DFT results

With r²SCAN+rVV10, we obtain for Pm$\bar{3}$m MgAu(100) on a Pna2$_{1}$ MgSiN$_{2}$(100) substrate a minimum atom–atom distance between film and substrate of 2.07 Å and an interface dipole (ID) of -0.114 eV. With r²SCAN+rVV10, we obtain for I4$_{1}$/a BaWO$_{4}$(001) on a P$\bar{4}$3m Cu$_{3}$NbSe$_{4}$(100) substrate a minimum atom–atom distance between film and substrate of 2.02 Å. With r²SCAN+rVV10, we obtain for P6$_{3}$/mmc Sr(10$\bar{1}$0) on a P$\bar{6}$2m Pd$_{2}$Si(10$\bar{1}$0) substrate, coincidence cell 2 a minimum atom–atom distance between film and substrate of 2.86 Å and a work function difference (film minus the substrate) of -2.03 eV. With r²SCAN+rVV10, we obtain for Pm$\bar{3}$m Ti$_{3}$AlN(100) on a Pnma SrSnO$_{3}$(010) substrate a minimum atom–atom distance between film and substrate of 2.06 Å and an interface dipole (ID) of -0.00726 eV. With r²SCAN+rVV10, we obtain for Fm$\bar{3}$m Al(110) on a F$\bar{4}$3m CuI(110) substrate a minimum atom–atom distance between film and substrate of 2.39 Å and an interface dipole (ID) of -0.537 eV. With r²SCAN+rVV10, we obtain for Fm$\bar{3}$m SrO(100) on a R3c BiAlO$_{3}$(11$\bar{2}$0) substrate a minimum atom–atom distance between film and substrate of 2.19 Å. Calculations on Fm-3m Pb(100) on F-43m ZnS(100) with r²SCAN+rVV10 yield a minimum atom–atom distance between film and substrate of 2.81 Å and an interface dipole (ID) of -0.859 eV. Calculations on R$\bar{3}$m Ti$_{8}$C$_{5}$(0001) on a P6$_{3}$mc AlN(0001)B substrate, coincidence cell 3 with r²SCAN+rVV10 yield a minimum atom–atom distance between film and substrate of 1.95 Å and an interface dipole (ID) of 1.06 eV.